formula, space group, functional, DOS within ~0.4 eV of E_F [states/eV per atom]
Mo2Ru, Fd-3m, revTPSS, 0.734
Al3SbTe2, C2/m, HSE06, 0.250
pyrite-type NiAs2, Pa-3, r²SCAN, 0.236
Ti2NbV3N6, R3, r²SCAN, 0.567
Ta2GeSi3, P4/nmm, TM, 0.274
Y2HfP3, I4/mmm, rSCAN, 0.245
La4Pt3O8, I4/mmm, r²SCAN, 0.162
SnPt4S3Se7, P3m1, vdW-DF3-opt2, 0.242